Simulation summary

Q: What does RPBE on r²SCAN geometries give for one impact of a neutral 50 eV Ar atom on H-terminated Si(100)-(2×1) (one H per dimer atom) (incident at 75° from the normal, on a line that passes 1.61 Å from H 1.4 Å above the top and 0.75 Å from H 1.4 Å above the top, slab at 0 K) (remark: not checked against measurements; one trajectory, not a mean)?
A: The lasting energy change (of the relaxed slab and whatever left it, at rest, over the untouched slab and the free projectile) is 2.68 eV.

Q: What does G0W0@ωB97X-D3(BJ)//ωB97X-D3(BJ) give for gaseous TaH2F (name: fluorodihydridotantalum) (remark: not checked against measurements)?
A: The binding energy of occupied level 7 (counted from the highest, with levels of like energy grouped) is 15.8 eV, the binding energy of occupied level 8 (counted from the highest, with levels of like energy grouped) is 16.5 eV and the binding energy of occupied level 9 (counted from the highest, with levels of like energy grouped) is 36.3 eV.

Q: What does DD-r²SCAN give for the Tc_In defect in zinc-blende indium phosphide [F4̄3m] (charge-state-specific ground-state geometry)?
A: The transition level above valence band (+2/+1) is 0.12 eV, the pressure coefficient of the transition level's height above the valence band (+2/+1) is -30 meV/GPa and the pressure coefficient of the transition level's depth below the conduction band (+2/+1) is 118 meV/GPa.

Q: What does r2SCAN give for B trapped at a vacancy of C in vanadium aluminum carbide [P6₃/mmc] (B coordinated by 6 V) (remark: rough, from a coarse k-mesh)?
A: The relaxation volume is 1.5 Å³.

Task: estimate the HSE06 result for the Re_Hf defect in ferroelectric orthorhombic hafnium oxide (μi = μi(pure element) for every species) (remark: an unsure finite-size correction; a hybrid suits this metal reservoir poorly; not checked against measurements).
Answer: formation energy with Fermi level at valence band top (charge -5) 32.58 eV

Task: estimate the LAK on r²SCAN geometries result for an In atom (bonded to 6 O at 2.10 to 2.27 Å) in amorphous In-Zn mixed oxide with a molar In-to-Zn ratio of 1:1 (pristine structure from quench run 5) (remark: such values missed their lab check, which had only other elements; a learned potential made the glass).
Answer: quadrupole coupling C_Q of ¹¹⁵In -117 MHz

Q: What does RPBE//rev-vdW-DF2 give for the reaction Ru(PhEt)(chd)* + O* → Ru(PhEt)* + cyclo[CH(O)CH2CH2CHCHCH]* on Ru(10-11) (PhEt: ethylbenzene, chd: 1,3-cyclohexadiene) (remark: an adsorbed state has a lower form, perhaps behind a barrier; a lower path, on which other bonds change too, may exist; the path's real top is probably higher; only an estimate, as no saddle converged)?
A: The activation barrier from the separately adsorbed reactants is 5.04 eV.

Q: What does RPBE give for gallium antimonide [F4̄3m] (tensile loading in the [221] direction, uniaxial stress state) (remark: the same calculation in r2SCAN missed its lab check)?
A: The ideal tensile strength (first peak of the true stress) is 7.28 GPa.

Task: estimate the collision-limit rate theory on r²SCAN-D4//ωB97X-D3(BJ) result for the gas-phase ligand exchange Zr(C2H5)F3 + Zn(C2H5)2 → Zr(C2H5)2F2 + Zn(C2H5)F (remark: not checked against measurements; no saddle was found, and the real rate may be far lower).
Answer: log10 of an upper bound on the rate constant in cm³ molecule⁻¹ s⁻¹ (100 °C, high-pressure limit) -25.5, log10 of an upper bound on the rate constant in cm³ molecule⁻¹ s⁻¹ (200 °C, high-pressure limit) -22.1, log10 of an upper bound on the rate constant in cm³ molecule⁻¹ s⁻¹ (300 °C, high-pressure limit) -19.9 and log10 of an upper bound on the rate constant in cm³ molecule⁻¹ s⁻¹ (400 °C, high-pressure limit) -18.3

Task: estimate the HSE06 ΔSCF on r²SCAN geometries result for Al_Si–O_C in 4H-silicon carbide (4H polytype, charge +1, on the Si site with 4 C at 1.88 to 1.89 Å and the C site with 4 Si at 1.88 to 1.90 Å, atom: Al with 3 C at 1.94 Å and 1 O at 2.07 Å, part of the defect) (remark: such values missed their lab check, which had only other elements).
Answer: core-level Al 2p binding-energy shift (relative to Al on Si's site at charge -1) 1.88 eV

Q: What does PW6B95-D3(BJ)//ωB97X-D3(BJ) give for the reaction of SiCl₂F₂ with HF to form SiClF₃ and HCl in the gas phase?
A: The reaction enthalpy at 298 K is -54.2 kJ/mol.

Task: estimate the transition-state theory on r²SCAN+rVV10 result for the ligand transfer F* + AlCl2(CH3) → Cl* + AlFCl(CH3), which hands Cl to a top Si atom (originally bonded to 3 N and 1 F) on β-Si₃N₄(0001) slab whose surface carries 6.0 F atoms and 6.0 NH species per nm² (A = 1.50 nm² per surface cell) (remark: this method missed its lab check on barriers; a higher saddle may lie on the way; a lower path may exist).
Answer: log10 of the rate of crossing the barrier in s⁻¹ (from the gas at 1 Torr, per free site, 150 °C) -7.5, log10 of the rate of crossing the barrier in s⁻¹ (from the gas at 1 Torr, per free site, 250 °C) -6.1, log10 of the rate of crossing the barrier in s⁻¹ (from the gas at 1 Torr, per free site, 350 °C) -5.1, log10 of the rate constant of crossing the barrier in s⁻¹ (from the adsorbed state, 150 °C) -5.4, log10 of the rate constant of crossing the barrier in s⁻¹ (from the adsorbed state, 250 °C) -2.0 and log10 of the rate constant of crossing the barrier in s⁻¹ (from the adsorbed state, 350 °C) 0.3

Q: What does r²SCAN with half a core hole give for an O atom (neighbours Ga at 1.83 Å (which has 4 O), Zn at 1.98 Å (5 O), Zn at 2.02 Å (4 O), In at 2.24 Å (6 O); 2.24 Å from the defect) at an O vacancy (charge +2; the missing O was bonded to 2 Ga and 2 Zn; nearest metals Ga at 2.1 Å, Zn at 2.2 Å, Zn at 2.3 Å, Ga at 2.4 Å and In at 3.4 Å) in amorphous InGaZnO4 (cooled at 3 K/ps) (1 eV broadening, energy scale calibrated to ZnO's measured peak) (remark: such values missed their lab check; a learned potential made the glass)?
A: The onset of the O K-edge absorption (where the cross-section reaches 0.25 Mb) is 531.90 eV, the centroid of the O K-edge absorption (over 528 to 548 eV) is 539.43 eV, the peak energy of the O K-edge absorption (1st of 2 peaks) is 534.6 eV and the peak energy of the O K-edge absorption (2nd of 2 peaks) is 540.9 eV.

Q: What does r2SCAN give for the Sc_Co defect in cobalt disilicide [Fm3̄m] (remark: not checked against measurements)?
A: The solution energy (against bulk Sc and bulk Co) is 2.97 eV.

Q: What does r²SCAN with a full core hole give for an O atom (neighbours Zn at 1.89 Å (which has 4 O), Zn at 1.96 Å (4 O), In at 2.14 Å (5 O); 2.31 Å from the defect) at an O vacancy (charge +2; the missing O was bonded to 2 In and 2 Zn; nearest metals Zn at 2.3 Å, In at 2.3 Å, In at 2.3 Å, Zn at 2.8 Å and Zn at 3.2 Å) in amorphous In-Ga-Zn oxide (In:Ga:Zn = 1:1:2) (1 eV broadening, energy scale calibrated to ZnO's measured peak) (remark: not checked against measurements; a learned potential made the glass)?
A: The peak cross-section of the O K-edge absorption (1st of 4 peaks) is 1.00 Mb, the peak cross-section of the O K-edge absorption (2nd of 4 peaks) is 0.74 Mb, the peak cross-section of the O K-edge absorption (3rd of 4 peaks) is 0.48 Mb and the peak cross-section of the O K-edge absorption (4th of 4 peaks) is 0.56 Mb.

Task: estimate the detailed balance with unit sticking on rev-vdW-DF2 result for HiPr-amd adsorbed on Al/Cu-terminated θ-CuAl2(101) (HiPr-amd: N,N'-diisopropylacetamidine) (remark: this method missed its lab check on binding energies).
Answer: log10 of the desorption rate constant in s⁻¹ (200 °C) 4.6, log10 of the desorption rate constant in s⁻¹ (300 °C) 7.0 and log10 of the desorption rate constant in s⁻¹ (400 °C) 8.7

Task: estimate the r²SCAN ΔSCF on r²SCAN+rVV10 geometries result for a surface Ta atom (bonded to 5 N, and to 2 C of the adsorbate; 0.6 Å below the adsorbate-free surface's top heavy atom; one of 2 alike) beside intact adsorbed benzene on distorted form of the adsorbate-free c-TaN(100) surface (coverage 0.65 × 10¹⁴ cm⁻²) (remark: its lab check passed, but had no case like this; the thin slab distorts; the surface is metastable, as it has a lower form; the slab is probably too thin, so it may be 0.4 eV off; its calibration, in a metal, may not carry over).
Answer: core-level Ta 4f7/2 binding energy (from the Fermi level, calibrated to one measured line) 23.92 eV

Task: estimate the r2SCAN result for oxygen interstitial close to the amorphous HfO₂/amorphous In₃GaZn₂O₈ interface (0.3 Å into the amorphous In3GaZn2O8 from interface 2, bonded to 1 Hf + 1 In + 1 O at charge 0, bonded to 2 Hf + 1 In at charge -2, Fermi level at the VBM of amorphous In3GaZn2O8, against O2 molecules) (remark: one site in one model; not checked against measurements).
Answer: formation energy (charge 0) 0.69 eV

Q: What does HSE06 give for V_O–V_O in quartz (silica) [P3₂21] (total magnetization (μB): 1 for q = +3, 0 for q = +2, metastable minimum for q = +2) (remark: one charge is never the lowest (negative U); an unsure charge correction; one vibration describes it poorly; such values missed their lab check)?
A: The Huang Rhys factor (charge +3, from the geometry of charge +2) is 29, the effective phonon energy (charge +3, along the +3/+2 configuration coordinate) is 57 meV, the Huang Rhys factor (charge +2, from the geometry of charge +3) is 81, the effective phonon energy (charge +2, along the +3/+2 configuration coordinate) is 31 meV and the emission width at 0 K (electron capture at charge +3) is 0.51 eV.

Q: What does HSE06 give for P on Si's site next to a vacancy of Zr in ZrSiO4 [I41/amd] (charge 0, spin 1/2, about C1 symmetry, nucleus: Si with 4 O at 1.60 to 1.70 Å, 1.7 Å from the atom with the most spin) (remark: this charge is never the stable one; the isotropic part lacks core polarization)?
A: The isotropic ²⁹Si hyperfine coupling a is 32.9 MHz and the axial ²⁹Si hyperfine coupling b (A∥ = a + 2b) is -1.02 MHz.

Q: What does HSE06 on r²SCAN geometries give for Bi-doped β-Ga₂O₃ (C2/m, 8.33% of Ga sites substituted, 3.2×10²¹ cm⁻³) (r2SCAN cell dimensions of the dopant-free crystal, periodic neutral dopants on 6-coordinate sites with O ligands, spin-orbit effects excluded) (remark: not checked against measurements; one dopant per cell can't show mixed charge states)?
A: The number of free carriers per dopant in the host's bands is 0.00.

Q: What does ωB97M-V/SMD//B3LYP-D4 give for HF-induced Zr–O bond scission in Zr(OSiH₃)₂(OH)-OSiH₃ (a cluster representing zirconium silicate) in water (3 extra explicit H2O, [etchant] = 1 M, incoming ligand coordinates to the metal first) (remark: this method missed its lab check; includes the metal's uptake of water; the metal may hold too few waters; forms with a further bridge, which can be much lower, were left out)?
A: The electronic energy of the reactant complex relative to the separated reactants is -123.3 kJ/mol, the electronic energy of the first transition state relative to the separated reactants (Zr-F forms) is -89.4 kJ/mol, the electronic energy of the first intermediate relative to the separated reactants (with the bond whole and a new group other than water on the metal) is -150.3 kJ/mol, the electronic energy of the second transition state relative to the separated reactants (2 H transfers) is -101.0 kJ/mol, the electronic energy of the second intermediate relative to the separated reactants (with the bond whole and a new group other than water on the metal) is -123.1 kJ/mol and the electronic energy of the third transition state relative to the separated reactants (Zr-O breaks) is -90.3 kJ/mol.

Q: What does RPBE-D3//r²SCAN+rVV10 give for SiMe3Cl adsorbed on GaN(0001), with three F for every four top Ga atoms (coverage 0.95 per nm², reacted: split into SiC3H9 (on F) and Cl (on Ga), 1 Si-Cl bond opened) (remark: not checked against measurements; the slab has an unscreened polarization field; other products may be lower)?
A: The reactive adsorption energy from the gas (negative if exothermic) is -1.66 eV.

Task: estimate the BEEF-vdW on rev-vdW-DF2 geometries result for an ordered monolayer of the phosphonic acid C12H27O3P (R-PO(OH)2 → RPO3H* + ½ H2, R = dodecyl) on bare TiC(100) (remark: not checked against measurements; a small difference, which magnifies errors).
Answer: reaction energy per added molecule (on going from 3.06 to 3.57 per nm², negative if favourable) -2.6 eV and reaction energy per added molecule (on going from 3.57 to 4.29 per nm², negative if favourable) -2.1 eV